DFT results

* tetragonal Ag2CuAlS4 (silver copper aluminum sulfide) in I-4: r²SCAN closest Al–S contact distance 2.26 angstrom, closest Cu–S contact distance 2.26 angstrom, closest Ag–S contact distance 2.50 angstrom